Computed values

ZnSnVF6 (zinc tin vanadium fluoride) (P-31c, no. 163) by r²SCAN+U → occupation n_3d per V atom 3.4, normalized first moment of the occupied V 3d projected density of states about the VBM -0.73 eV, occupation n_2p per F atom 5.7, normalized first moment of the occupied F 2p projected density of states about the VBM -6.43 eV
CoIrTe6 (cobalt iridium telluride) (R-3, no. 148) by DFT (r2SCAN) → occupation n_5p per Te atom 4.1, occupied Te 5p band center relative to the Fermi level -3.48 eV
TlEuW2O8 (thallium europium tungsten oxide) (C2/c, no. 15) by DFT (r2SCAN) → occupation n_6s per Tl atom 1.9, normalized first moment of the occupied Tl 6s projected density of states about the VBM -1.97 eV, occupation n_6p per Tl atom 0.4, normalized first moment of the occupied Tl 6p projected density of states about the VBM -2.91 eV, occupation n_5d per Eu atom 1.1, normalized first moment of the occupied Eu 5d projected density of states about the VBM -3.05 eV
YZr (Cmcm) by DFT (r2SCAN) → occupation n_4d per Y atom 2.0, occupied Y 4d band center relative to the Fermi level -1.09 eV, occupation n_4d per Zr atom 3.1, occupied Zr 4d band center relative to the Fermi level -1.06 eV
La4PdTe3 (lanthanum palladium telluride) (Cmmm, no. 65) by r²SCAN+rVV10 → occupation n_5s per Te atom 1.6, occupied Te 5s band center relative to the Fermi level -11.94 eV, occupation n_5p per Te atom 4.4, occupied Te 5p band center relative to the Fermi level -3.71 eV
Au5Al3 (P4/mmm) by DFT (r2SCAN) → occupation n_5d per Au atom 9.6, occupied Au 5d band center relative to the Fermi level -5.45 eV, occupation n_3p per Al atom 2.4, occupied Al 3p band center relative to the Fermi level -4.74 eV
ZnGeF4 (P-1) by r²SCAN+rVV10 → occupation n_3d per Zn atom 9.9, normalized first moment of the occupied Zn 3d projected density of states about the VBM -4.08 eV, occupation n_4s per Ge atom 1.7, normalized first moment of the occupied Ge 4s projected density of states about the VBM -3.77 eV, occupation n_4p per Ge atom 1.0, normalized first moment of the occupied Ge 4p projected density of states about the VBM -3.43 eV
YMnGa intermetallic (Pnma, no. 62) by DFT (r2SCAN) → occupation n_4d per Y atom 2.1, occupied Y 4d band center relative to the Fermi level -2.01 eV, occupation n_3d per Mn atom 5.4, occupied Mn 3d band center relative to the Fermi level -3.38 eV, occupation n_4s per Ga atom 1.2, occupied Ga 4s band center relative to the Fermi level -6.59 eV
Na5OsO6 (sodium osmium oxide) (C2/m, no. 12) by DFT (r2SCAN) → occupation n_5d per Os atom 4.8, normalized first moment of the occupied Os 5d projected density of states about the VBM -6.25 eV, occupation n_2p per O atom 5.0, normalized first moment of the occupied O 2p projected density of states about the VBM -3.24 eV
La3ON2 (Immm, no. 71) by DFT (r2SCAN) → occupation n_5d per La atom 1.5, occupied La 5d band center relative to the Fermi level -2.84 eV, occupation n_4f per La atom 0.2, occupied La 4f band center relative to the Fermi level -2.66 eV, occupation n_2p per O atom 4.8, occupied O 2p band center relative to the Fermi level -4.73 eV
La3Ni4Al7 intermetallic (C2/m, no. 12) by DFT (r2SCAN) → occupation n_3p per Al atom 2.2, occupied Al 3p band center relative to the Fermi level -3.00 eV
Li2CaHfF8 (lithium calcium hafnium fluoride) (I-4, no. 82) by DFT (r2SCAN) → occupation n_5d per Hf atom 1.4, normalized first moment of the occupied Hf 5d projected density of states about the VBM -2.79 eV, occupation n_2p per F atom 5.7, normalized first moment of the occupied F 2p projected density of states about the VBM -1.46 eV